| Compound | Space group | Theory | Result |
|---|---|---|---|
| Sc2WRu5Si2 | P4/mbm | DFT (r2SCAN) | elastic constant (C11) 351 GPa; elastic constant (C12) 159 GPa; elastic constant (C13) 159 GPa; elastic constant (C33) 401 GPa; elastic constant (C44) 132 GPa; elastic constant (C66) 128 GPa |
| MoCs3Br7 | Cm | r2SCAN+U+rVV10 | electron mass (along b) 2.0 m_e; electron mass (at 3° from the normal to the bc plane) 3.5 m_e; electron mass (at 3° from c) 16 m_e |
| CaMnBi2 | P4/nmm | r2SCAN+rVV10 | interband ε2 (3 eV) 12; interband ε2 (5 eV) 7.9 |
| LiCe2HfS5 | Cmc21 | DFT (r2SCAN) | mean Bader basin volume (Li) 3.2 Å³; mean Bader basin volume (Ce) 20.1 Å³; mean Bader basin volume (Hf) 13.1 Å³; mean Bader basin volume (S) 26.4 Å³ |
| Ga2In4La3 | C2/m | DFT (r2SCAN) | reflectance (450 nm) 47 %; reflectance (550 nm) 46 %; reflectance (633 nm) 47 %; reflectance (650 nm) 47 % |
| Al3GaAu4Y2 | P-4m2 | DFT (r2SCAN) | interband ε2 (3 eV) 10; interband ε2 (5 eV) 7.0 |
| C15H10Cl3NO2 | P-1 | r2SCAN+rVV10 | formation energy -0.17 eV per atom |
| V3ScO9 | C2/c | r2SCAN shifted to the HSE06 gap | onset of direct absorption at 1 per μm 4.17 eV; computed onset above band gap 0.06 eV; onset of direct absorption at 10 per μm 4.41 eV; direct absorption at 589 nm 0.00 per μm; efficiency of an ideal solar cell 0.5 μm thick by direct absorption 0.0 % |